Simulation summary

Within DD-r2SCAN, a Zr-site vacancy neighboring an O-site vacancy in HfZrO<sub>4</sub> (hafnium zirconium oxide) (Pc) (at an O site coordinated by 2 Hf and 1 Zr (mean distance 2.11 Å), magnetic moment 1 μB in charge state +1 and 0 μB in charge state 0, metastable configuration in charge state 0) is found to have an offset ΔQ of the potential energy curve minima for charge states +1 and 0 of 2.90 amu^½ Å and a largest single-atom relaxation between charge states +1 and 0 of 0.27 angstrom.